With hybrid DFT (HSE06), we obtain for Ge on Al's site next to Zn on Al's site in α-Al2O3 [R-3c] (charge +1, spin 1/2, about C1 symmetry, nucleus: O with 3 Al at 1.86 to 1.95 Å and 1 Zn at 1.92 Å, 3.93 Å from the atom with the most spin) a site-projected net spin of p character (PAW sphere) of 0.147 electrons.